Simulation summary

Crystal; Space group; Case; Functional; Total spin magnetic moment of the cell [Bohr magnetons]; Maximum local spin moment [Bohr magnetons]
In7Te10; R32; Fe substituting for In (site 1 of 3), 1 in 14; r2SCAN; 5; 3.625